Formula & Symmetry & Theory & Remark & Formation energy per atom [eV per atom] \\
\hline
C₈H₂I₄O₄ & No. 12 & vdW-DF2 & doubtful: it includes the strain energy of another functional's geometry & -0.42 \\